DFT results

Crystal & Space group & Functional & Remark & Result & measured \\
\hline
S4SnZr & P2/m, monoclinic & PBE+D3(BJ) & doubtful & shear modulus (Hill average) 20.89 GPa; Young's modulus (Hill average) 52.28 GPa; Poisson's ratio (Hill average) 0.251 & - \\
As2CuMn3 & P4mm, tetragonal & PET-OMat-S (machine-learned potential) & - & shear modulus (Hill average) 26.97 GPa; Young's modulus (Hill average) 75.58 GPa; elastic constant C11 167.6 GPa; elastic constant C12 112.1 GPa; elastic constant C13 79.93 GPa; elastic constant C33 276.8 GPa & - \\
TaMnIrAl & F-43m & DFT-LDA & - & shear modulus (Hill average) 130.2 GPa; Young's modulus (Hill average) 336.4 GPa; elastic constant C11 442.4 GPa; elastic constant C12 181.9 GPa; elastic constant C44 130.2 GPa; Poisson's ratio (Hill average) 0.291 & - \\
Ca2CrO8W & I-4m2, tetragonal & PBEsol+U & - & shear modulus (Hill average) 28.92 GPa; Young's modulus (Hill average) 77.18 GPa; highest zone-centre vibration of the computed cell 967.1 cm⁻¹; energy of mixing from CaCrO4 and CaWO4 in the I41/amd structure 0.983 meV/atom & - \\
Zn3HgTe4 & P-43m & PBEsol+D3(BJ)-ATM & - & shear modulus (Hill average) 20.80 GPa; Young's modulus (Hill average) 55.18 GPa; energy of mixing from HgTe and ZnTe in the F-43m structure 9.447 meV/atom; Poisson's ratio (Hill average) 0.327; longitudinal speed of sound in a polycrystal 3.495 km/s; transverse speed of sound in a polycrystal 1.774 km/s & - \\
Fe3Ni2 & C2/m, monoclinic & MACE-MPA-0 (machine-learned potential) & - & shear modulus (Hill average) 46.27 GPa; Young's modulus (Hill average) 128.0 GPa & Fe0.60Ni0.40 (alloy, Fm-3m): shear modulus = 72 GPa (paramagnetic-state modulus) \\
AsGa5Sb4 & Imm2, orthorhombic & MACE-MPA-0 (machine-learned potential) & - & shear modulus (Hill average) 25.97 GPa; Young's modulus (Hill average) 66.23 GPa; Poisson's ratio (Hill average) 0.275; Vickers hardness (empirical estimate) 3.921 GPa; longitudinal speed of sound in a polycrystal 3.976 km/s; transverse speed of sound in a polycrystal 2.215 km/s & - \\
GeRuTi & P4/nmm, tetragonal & PET-MAD-S 1.6 (machine-learned potential) & - & shear modulus (Hill average) 75.55 GPa; Young's modulus (Hill average) 194.2 GPa; elastic constant C11 229.8 GPa; elastic constant C12 98.45 GPa; elastic constant C13 103.8 GPa; elastic constant C33 292.8 GPa & - \\